Simulation summary

| Formula | Symmetry | Theory | Result |
|---|---|---|---|
| KNa3SiCN4 | Cm | r2SCAN meta-GGA | mean bond length at the K site for 5-fold coordination 2.704 angstrom; mean bond length at the Na site for 5-fold coordination 2.631 angstrom |
| RbKCl2F2 | Cmcm | r2SCAN meta-GGA | mean bond length at the K site for 5-fold coordination 2.724 angstrom |